α-MoB2 (P6/mmm, no. 191), uniaxial [1-100] strain of -1% by hybrid DFT (HSE06) → computed bandgap energy 0.00 eV; vs experimental value: unstrained MoB2 (hexagonal, P6/mmm): band gap 0 eV (metallic, no gap)
monoclinic ordered Cs0.5K0.5ZnSb0.75P0.25 (Cm, no. 8), uniaxial [001] strain of +1.6% by DFT (r2SCAN) → computed bandgap energy 0.30 eV
α-NbO2 (I41/a) by CAM-B3LYP → computed bandgap energy 4.45 eV; vs experimental value: band gap 0.88 eV
orthorhombic Hf1 Nb1 Si4 Ti2 (Pmmm, no. 47), at the lattice parameters of Ti2NbVSi4 by hybrid DFT (HSE06) → computed bandgap energy 0.00 eV
Pb5S2Se2Te (C2/m), -0.75% uniaxial strain along [010] by hybrid DFT (HSE06) → computed bandgap energy 0.82 eV
C7BrF4N (Pna21) by HSE06+D3 → computed bandgap energy 4.44 eV
2H-NbS2 (P63/mmc), -0.75% uniaxial strain along [1-100] by DFT (LDA) → computed bandgap energy 0.00 eV; vs experimental value: unstrained NbS2 (2H, P63/mmc): band gap 0 eV (a metal, no gap)
orthorhombic Br2 I2 K2 Te1 (Fmmm, no. 69) by DSH → computed bandgap energy 3.30 eV
orthorhombic Ba2 Ca2 Li1 Zn1 (Amm2, no. 38) by hybrid DFT (HSE06) → computed bandgap energy 0.00 eV
Ga3NSb2 (P3m1) by DFT (r2SCAN) → computed bandgap energy 0.00 eV
orthorhombic Ba2 Bi1 Li2 Sb1 (Imma, no. 74), (001) plane strained biaxially by -2% by GW (G₀W₀@r2SCAN) → computed bandgap energy 0.67 eV
tetragonal Ge1 O1 Rb1 (I4/mmm, no. 139), under 3 GPa by DFT (PBEsol) → computed bandgap energy 0.00 eV